formula; method; formation energy [eV per atom]
D03 Ta3W; DFT (r2SCAN); -0.04